Simulation summary

crystal  symmetry  system  theory  result
intermetallic Mg₂AlSn  P2₁/m  -  r²SCAN  heat of formation -0.01 eV/atom
TlAgFe₂Cl₈ (thallium silver iron chloride)  R3̄  -  r2SCAN+U+rVV10  Bader volume averaged over Tl sites 32.1 Å3; Bader volume averaged over Ag sites 18.7 Å3; Bader volume averaged over Fe sites 11.2 Å3; Bader volume averaged over Cl sites 29.1 Å3
CsAuNpS₃ (cesium gold neptunium sulfide)  Cmcm  -  r2SCAN+rVV10  shortest Au–S bond length 2.41 angstrom; shortest Np–S bond length 2.72 angstrom; shortest Cs–S bond length 3.50 angstrom
ScIrSi  P-62m  193Ir Mössbauer spectrum  r²SCAN  δIS (Ir, rel. to Ir metal) 0.30 mm/s
C₂₆H₃₈N₂  P1̄  -  r2SCAN+rVV10  EFG tensor eigenvalue Vzz for N -10.9 ×10²¹ V/m²; EFG asymmetry parameter η at the N site 0.05; magnitude of e²qQ/h at the N site 5.41 MHz; highest zero-field quadrupole resonance frequency of the N nuclei 4.12 MHz
TiV₂O₄ (titanium vanadium oxide)  Fd3̄m  -  r2SCAN+U  largest magnetic moment from the spin density integrated over an atomic sphere 2.13 μ_B; energy of the most stable non-altermagnetic spin configuration with respect to the most stable altermagnetic one -2.7 meV per magnetic atom
LiV₃O₆(TeO₃)₂  P1̄  -  r²SCAN  average QTAIM charge of Li 0.92 e; average QTAIM charge of V 2.32 e; average QTAIM charge of Te 2.48 e; average QTAIM charge of O -1.07 e
Mg5Al(OH)13·4H2O  P1  -  HSE  calculated bandgap energy 4.96 eV